Rh<sub>2</sub>Cu<sub>5</sub>NiPd<sub>4</sub> [I4mm, No. 107]
functional: PET-OMat-S (machine-learned potential)
v<sub>t</sub> (polycrystal): 2.282 km s⁻¹
Debye temperature from elastic constants: 321.7 K

HfSeH<sub>2</sub> [R-3m, No. 166], free-standing 2D crystal, layer number N = 1
functional: TASK
m<sub>h</sub>* (harmonic average over directions): 0.434 m0